## amorphous InGaZnO4, O atom (bonded to 2 In, 1 Ga and 1 Zn; 3.13 Å from the defect) at interstitial H (charge -1; as a hydroxyl; nearest metals Ga at 2.3 Å, Ga at 2.4 Å, Zn at 2.4 Å, In at 2.6 Å and Zn at 2.7 Å)
DFT (r2SCAN) results
remark: such values missed their lab check; a learned potential made the glass; it may ionize in a larger cell; metals trap two of the electrons, and in HSE06 such forms are almost never as stable as charge +1; includes a lasting rearrangement of the glass
¹⁷O C_Q: -2.86 MHz
quadrupolar asymmetry parameter ηQ: 0.86